Calculated properties

low-density a-InGaZnO4 (ρ = 5.24 g/cm³), O atom (bonded to 2 Ga and 1 Zn; 3.86 Å from the defect) at an O vacancy (charge +2; the missing O was bonded to 1 In, 1 Ga and 1 Zn; nearest metals In at 2.6 Å, Zn at 2.9 Å and Zn at 3.4 Å); r2SCAN (remark: not checked against measurements; a learned potential made the glass; includes a lasting rearrangement of the glass; without the cell's charged background, about 0.2 eV higher per unit of positive charge; with the core hole its sign may differ); O 1s binding energy shift in the initial-state approximation, relative to the O mean in the pristine film: 0.17 eV; O 1s binding energy shift without final-state effects, relative to the same atom in the absence of the defect: 0.16 eV